W3S4Te2 in Cm, no. 8 was studied in r2SCAN+D3(BJ)-ATM, where its calculated largest energy gap near the Fermi level equals 0.973 eV and its calculated E_gap (HOMO-LUMO) equals 0.973 eV. Within r2SCAN meta-GGA, the (101) surface of Nb5Ga3 in I4/mcm (6.8 Å film) is found to have a DOS within ~0.2 eV of E_F of 0.799 states/eV per atom. The (100) facet of Pd5Zn2Al in I4/mmm, no. 139 (4.0 Å slab) was studied in r2SCAN meta-GGA, where its DOS within ~0.2 eV of E_F equals 0.399 states/eV per atom. A neutral Pd monovacancy (VPd) in Ba4Pd3 in I-43d, no. 220 (28-atom simulation cell) was studied in HISS, where its DOS within ~0.4 eV of E_F equals 0.501 states/eV per atom. HfZrPd2Ge2 in Cm, no. 8 was studied in HSE06 hybrid DFT, where its DOS within ~0.4 eV of E_F equals 0.207 states/eV per atom. A neutral Ag-on-Mg antisite defect (AgMg) in MgAg3Ga3 in R-3, no. 148 (28-atom cell, chemical potentials of the pure elements) was studied in DFT (PBEsol), where its defect formation enthalpy ΔH_f equals 0.65 eV. Within r2SCAN+rVV10, a neutral Pd vacancy (site 2 of 5) in NbMnPd14 in P4/mmm (32-atom cell, from the pure elements) is found to have a defect formation enthalpy ΔH_f of 1.47 eV. Within r2SCAN meta-GGA, Cu incorporated on the Al sublattice (CuAl) in CsCl-type ruthenium monoaluminide (substitution level 1/16) is found to have a substitutional energy of 2.39 eV. SrSc2FeO6 in R-3, no. 148 was studied in HSE06 hybrid DFT, where its DOS within ~0.4 eV of E_F equals 0.270 states/eV per atom, its spin polarisation of the electronic states near the Fermi level equals 100 % and its largest on-site spin moment equals 3.729 μB. Heusler TiCo2Al was studied in PBEsol+DMFT, where its maximum PM-phase persistent d-shell moment equals 0.355 μB and its largest instantaneous d-shell moment m_inst equals 1.581 μB. Within HSE06 hybrid DFT, the (100) facet of FeCoGa in I4mm, no. 107 (5.7 Å slab) (remark: doubtful) is found to have a work function of 4.14 eV. GaAlNSb in Cc, no. 9 was studied in r2SCAN+SOC (remark: doubtful: it includes the strain energy of another functional's geometry), where its formation energy per atom equals -0.34 eV per atom.